Simulation summary

Q: What does DFT-r2SCAN give for Ge at the Σ7 (21-30)[0001] symmetric tilt grain boundary in hcp Ru (substituting on the most compressed Ru site, one solute atom per 0.61 nm²) (remark: this method missed its lab check)?
A: The E$_{seg}$ relative to a substitutional site in bulk Ru (negative if bound) is -1.00 eV.